calcium rhodium nitride (CaRhN) in P4/mmm
functional: hybrid DFT (HSE06)
near-Fermi-level density of states (DOS, window half-width ≈ 0.4 eV): 0.293 states/eV per atom

antiperovskite La₃AlC
functional: AM05
near-Fermi-level density of states (DOS, window half-width ≈ 0.4 eV): 0.813 states/eV per atom